{"formula": "CHCCHO on the (0001) surface of cobalt", "xc": "detailed balance with unit sticking on optB88-vdW//rev-vdW-DF2", "remark": "the same calculation in rev-vdW-DF2 missed its lab check on binding energies", "log10 of the desorption rate constant in s⁻¹ at 200 °C": -14.8, "log10 of the desorption rate constant in s⁻¹ at 300 °C": -8.9, "log10 of the desorption rate constant in s⁻¹ at 400 °C": -4.8}
{"formula": "reaction SiN(C(CH3)(NCH(CH3)2))(CH(CH3)2)* → iPr-amd* + Si* on Cu(111)", "case": "iPr-amd: N,N'-diisopropylacetamidinate", "xc": "rev-vdW-DF2", "N–Si distance in the transition state, breaking bond [Å]": 2.79, "magnitude of the TS imaginary frequency with the slab atoms held fixed [1/cm]": 61, "net Bader charge of the adsorbate at the transition state [e]": -0.09, "zero-point energy contribution to the forward activation barrier [eV]": -0.07}
{"formula": "gaseous Zr(SH)2", "case": "name: bis(sulfanyl)zirconium", "xc": "PBE0-D3(BJ)//ωB97X-D3(BJ)", "remark": "not checked against measurements", "negative-ion vertical detachment energy [eV]": 1.39}
{"formula": "one Ti atom on free-standing pristine graphene, at 4% biaxial tension", "xc": "HSE06+rVV10 on r2SCAN+rVV10 geometries", "remark": "the same calculation in r2SCAN+rVV10 missed its lab check", "binding energy at the most stable site, relative to the free atom (positive = bound) [eV]": 1.86, "transition-state energy relative to the isolated atom, for passage through the sheet [eV]": 4.12}
{"formula": "Ge4Se3S", "sg": "P-1", "case": "C on S's site, an ordered alloy", "xc": "DD-RSH-CAM", "remark": "may be too deep", "(2−/1−) level relative to the valence band maximum [eV]": 0.44, "(2−/1−) level's depth below the conduction band minimum [eV]": 0.98}
{"formula": "splitting of surface-bound Si2H6 into 2 surface-bound SiH3 fragments on the (110) face of molybdenum already carrying 2.9 (CH3)3CN per square nanometer", "case": "1.75 nm² cell", "xc": "optB88-vdW//rev-vdW-DF2", "remark": "the same calculation in rev-vdW-DF2 missed its lab check on clean surfaces' barriers; the path may rise further; any barrier to entering the layer is left out; only an estimate, as no saddle converged", "saddle-point energy with respect to the gaseous reactant [eV]": -0.17}
{"formula": "α-Al2O3", "case": "H_i-O_i complex, charge -1, C1 symmetry, local vibrational mode: the 3rd highest of 5, shared by the defect's O and H", "xc": "r2SCAN", "harm. freq. [1/cm]": 1054, "harmonic vibrational frequency (80-site supercell, single k-point) [1/cm]": 1064, "harmonic vibrational frequency with ¹⁸O substituted for ¹⁶O at the defect O atom [1/cm]": 1047, "harmonic LVM frequency with one ¹⁶O located 0.99 Å from the defect H replaced by ¹⁸O [1/cm]": 1043}
{"formula": "polar orthorhombic (Pca21) Hf0.5Zr0.5O2 with Gd on 6.25% of the cation sites and compensating vacancies on 1.56% of the O sites", "case": "(111) film at 0% biaxial strain, one quasi-random Hf15Zr15Gd2O63 cell", "xc": "r2SCAN+rVV10", "remark": "not checked against measurements", "lattice constant a [Å]": 5.263, "lattice parameter b [Å]": 5.061, "lattice parameter c [Å]": 5.100}
{"formula": "the intermediate in the aqueous cleavage of the Si-O bond of Si(OH)2-O in the ring Si(OH)2O(Si(OH)2O) (a cluster model of strained SiO2) by HF2⁻", "case": "3 further explicit waters, etchant at 1 mol/L, associative path; at this point: adduct", "xc": "ωB97M-V/SMD//B3LYP-D4", "WBI(Si–O_leaving)": 0.42, "IAO charge on the central Si atom [e]": 1.93, "IAO partial charge of the leaving oxygen atom [e]": -0.99, "WBI of the newly formed Si–F bond": 0.53}
{"formula": "single Mn atom on freestanding 1T-SnS2 monolayer with one S vacancy in the top S layer", "xc": "HSE06+rVV10 on r2SCAN+rVV10 geometries", "remark": "not checked against measurements; assumes that the spin changes freely; a lower state that displaces an atom of the sheet isn't counted", "out-of-plane migration barrier through the layer, starting at the deepest site [eV]": 2.60}
{"formula": "Ru2Al3", "sg": "I4/mmm", "case": "nitrogen trapped by the aluminum vacancy, the lowest of the inequivalent Al sites, N next to 1 Al and 4 Ru, including the vacancy's formation, N taken from NH3 with release of H2, removed Al referred to the pure element", "xc": "RPBE on rescaled r2SCAN geometries", "remark": "not checked against measurements", "heat of solution without zero-point correction [eV]": 3.92, "ZPE-corrected solution energy (ZPE from r2SCAN) [eV]": 3.51}
{"formula": "amorphous InGaZnO_x (In/Ga/Zn molar ratio 1/3/2)", "case": "O atom (bonded to 1 In, 1 Ga and 2 Zn at 1.84 to 2.14 Å), defect-free, quenched sample 2", "xc": "r2SCAN with semicore states", "remark": "such values missed their lab check; a learned potential made the glass", "¹⁷O NMR quadrupolar coupling parameter C_Q [MHz]": 2.90}